Computed values

BaPoF$_4$ (space group I4/mcm) by r2SCAN -> density 5.88 g/cc, decomposition energy ΔE$_d$ (compound minus competing phases) 172 meV atom⁻¹, cohesive energy per atom 4.24 eV atom⁻¹